Simulation summary

SrPdCd4 [Pmma]
functional: DFT (r2SCAN)
shear modulus: 20 GPa
Young's modulus: 52 GPa

rhombohedral Fe₃Te₄ [R-3]
functional: DFT (r2SCAN)
shear modulus: 9 GPa
Young's modulus: 25 GPa

orthorhombic CoGe₂ (cobalt digermanide) [Cmce]
functional: DFT (r2SCAN)
shear modulus: 77 GPa
Young's modulus: 197 GPa

B2 AgLa
functional: DFT (r2SCAN)
shear modulus: 18 GPa
Young's modulus: 49 GPa